α-Ti [P63/mmc]; WC; density of electronic states g(E) within roughly 0.2 eV on either side of the Fermi level: 1.098 states/eV per atom
trigonal CoIr [P-3m1, no. 164]; LDA (VWN); computed energy band gap: 0.00 eV
Co8GeSi3 [Pm]; RPBE; computed energy band gap: 0.00 eV
trigonal ordered ZnSe0.5Te0.5 [P3m1, no. 156]; HSE06; computed energy band gap: 1.28 eV [experiment: ZnSe0.5Te0.5 (alloy, F-43m): band gap 2.3 eV]